Calculated properties

PBEsol run on Na5CuO2Te (P4/mmm, No. 123) finished: mean electron mass = 0.47 m_e
r2SCAN run on Ba2GaNbO6 (P4/mmm, No. 123), -2.4% uniaxial strain along [100], other dimensions held (remark: doubtful) finished: mean electron mass = 0.44 m_e
AM05 run on YHfNO2 (I212121) finished: mean electron mass = 0.55 m_e
rev-vdW-DF2 run on ordered Mo0.25W0.75S1.75Te0.25 (P3m1, No. 156) finished: mean electron mass = 0.46 m_e
r2SCAN run on Ba3TiO5 (P-43m, No. 215) finished: mean electron mass = 0.45 m_e
rev-vdW-DF2 run on BSe (Fmm2, No. 42) (remark: doubtful) finished: mean electron mass = 0.37 m_e
r2SCAN run on Cd6SSeTe4 (P3m1, No. 156) finished: mean electron mass = 0.10 m_e
GLLB-SC run on ordered Hf0.25Zr0.25Ti0.5O2 (Cm, No. 8), -1.6% biaxial strain in the (001) plane finished: mean electron mass = 1.24 m_e
HSE06+D3 run on C4H3RuO4P (Cc, No. 9) (remark: doubtful) finished: mean electron mass = 4.26 m_e
HISS run on C5H5BrClN (Pca21), at 1.5 GPa finished: mean electron mass = 2.38 m_e
r2SCAN+rVV10 run on SO3 (P-42_1c, No. 114), at 1 GPa finished: mean electron mass = 0.74 m_e
TASK run on CdGeGa2O5 (P3m1, No. 156) finished: mean electron mass = 0.32 m_e
r2SCAN run on K2TlPO4 (Imm2, No. 44), +1.5% biaxial strain in the (001) plane, other dimensions held (remark: doubtful) finished: mean electron mass = 0.99 m_e
HSE06 run on CaIn2GeCl6 (R3, No. 146) finished: mean electron mass = 0.84 m_e
PBEsol run on ordered LiBa0.5Sr0.25Ca0.25P (C2/m, No. 12), -1.5% uniaxial strain along [100] (remark: doubtful) finished: mean electron mass = 0.43 m_e
PBEsol run on Al4C2SSe (I-4) finished: mean electron mass = 0.31 m_e
r2SCAN run on BaBe2CdB2O6F2 (P-3, No. 147) finished: mean electron mass = 0.64 m_e
PBEsol run on BAl6P2As5 (Imm2, No. 44), +0.5% biaxial strain in the (001) plane finished: mean electron mass = 0.34 m_e
PBEsol run on ordered Ga0.5Al0.5P (C2/m, No. 12) (remark: doubtful) finished: mean electron mass = 0.24 m_e
HSE06+D3(BJ) run on C13H17F2N5O2Pt (P-1, No. 2) (remark: doubtful) finished: mean electron mass = 3.33 m_e
HSE06 run on MgY2O4 (Cmce, No. 64) (remark: doubtful: the result may have an error that comes from the set-up or the analysis) finished: mean electron mass = 0.66 m_e
r2SCAN run on ordered Sc0.6In0.2Ga0.2N (Imm2, No. 44), -4.5% biaxial strain in the (001) plane, other dimensions held finished: mean electron mass = 0.34 m_e
HISS run on ordered Mg0.5Cd0.25Zn0.25O (P3m1, No. 156) finished: mean electron mass = 0.41 m_e
r2SCAN run on LiC2S2 (C2/m, No. 12) (remark: doubtful) finished: mean electron mass = 0.80 m_e